Calculated properties

Within DFT (r2SCAN), Zn6Ga5 [C2/m] is found to have an average atomic basin volume of zinc from Bader analysis of 15.5 Å3 and an average atomic basin volume of gallium from Bader analysis of 17.9 Å3.
Within r²SCAN+U, CrNb2O6 [C2/m] is found to have an average atomic basin volume of chromium from Bader analysis of 10.6 Å3, an average atomic basin volume of niobium from Bader analysis of 9.5 Å3 and an average atomic basin volume of oxygen from Bader analysis of 13.8 Å3.